Calculated properties

| Crystal | Symmetry | Method | Density of states within about 0.2 eV of the Fermi level [states/eV per atom] |
|---|---|---|---|
| Ta2V3Ni intermetallic | R-3m, rhombohedral | DFT (LDA) | 1.156 |
| Sc2Ru3Ga intermetallic | Cmmm, orthorhombic | r²SCAN+SOC | 0.838 |